Calculated properties

compound  system  functional  remark  substitution energy E_sub [eV]
ferroelectric orthorhombic HfO₂  calcium replacing hafnium, substituted fraction x = 1/8  vdW-DF-C09  doubtful: it includes the strain energy of another functional's geometry  6.26